{"compound": "ordered Cd0.8Mg0.2Se0.1S0.1Te0.8", "space_group": "#1", "method": "PBEsol0", "remark": "doubtful: it includes the strain energy of another functional's geometry", "formation energy referenced to the Cm phases of Cd4MgSTe4 and Cd4MgSeTe4 [meV atom⁻¹]": 0.062}